First-principles data

compound, symmetry, system, theory, result
orthorhombic NiSi₄Ti, Amm2, -, r²SCAN, longest Ni bond length in the first coordination shell 2.736 Å
monoclinic ordered W₀.₂₅Mo₀.₇₅N, C2/m, "(001) biaxial strain, ε = +1.5%", PET-OMAD-S (machine-learned potential), E_strained − E_unstrained 9.553 meV/atom; mean in-plane normal stress in the tension-positive convention 10.28 GPa
rhombohedral MgO₆Sn₂Zn, R3, -, PBEsol, me* 0.22 m_e
trigonal C₃Pb₂Ti, P3m1, -, MACE-MPA-0 (machine-learned potential), average volume per atom 16.0 Å³ per atom